Simulation summary

With DFT (PBEsol), we obtain for ordered Mg0.25Zn0.75S (Pmc21, #26) a density of 3.612 g/cm³, a mean distance to the nearest neighbour of 2.333 Å, a lattice constant a of 3.832 Å, a lattice constant b of 13.36 Å and a lattice constant c of 6.262 Å.

With PBE+D3(BJ), we obtain for ordered W0.75Mo0.25S2 (P-6m2, #187) a density of 7.204 g/cm³, a mean distance to the nearest neighbour of 2.406 Å, a lattice constant a of 3.152 Å, a lattice constant c of 24.22 Å and a mean distance from the Mo site to its 6 nearest neighbours of 2.400 Å.